1. MnN (P63mc), +2% biaxial strain in the (0001) plane: r²SCAN magnetic moment 1.1 μ_B/atom
2. WV3Se6Te2 (P3m1): PBE magnetic moment 0.2 μ_B/atom
3. PbMn2SeTe2 (Imm2): PBEsol magnetic moment 1.7 μ_B/atom
4. K2ZnMnF7 (Imma): PBE+U magnetic moment 0.4 μ_B/atom
5. Sr2ZrRuO6 (I4/m), +1.2% biaxial strain in the (001) plane: PBEsol magnetic moment 0.2 μ_B/atom
6. CoAgGa (P3m1), spins ferromagnetic: vdW-DF-cx magnetic moment 0.4 μ_B/atom
7. FePtNi6 (Cmcm): PBEsol magnetic moment 0.9 μ_B/atom
8. CoNiF6 (P42nm): PBE+U magnetic moment 0.4 μ_B/atom
9. SnV3Ge4 (P-43m), on the lattice of SnSi3Ge4: r²SCAN magnetic moment 0.4 μ_B/atom
10. VTe2, sheet, on the lattice of MoTe2: PBEsol magnetic moment 0.3 μ_B/atom
11. ZrVSe3Te, sheet: PBEsol magnetic moment 0.2 μ_B/atom
12. FePd (P6_3/mmc): SCAN magnetic moment 1.7 μ_B/atom; vs measured: FePd (disordered fcc, Fm-3m): saturation moment per atom = 1.5 μB (298 K, atomically disordered)
13. MnPdCoNi5 (Pmm2): PBE magnetic moment 1.1 μ_B/atom
14. Fe3SO6 (R3): LDA (remark: doubtful: the smearing may have much effect on the result) magnetic moment 0.4 μ_B/atom
15. IrNiGe4 (I4/mcm): PBE magnetic moment 0.0 μ_B/atom
16. Fe2HfSi2 (Pbcm), -3% biaxial strain in the (100) plane: PBE magnetic moment 0.2 μ_B/atom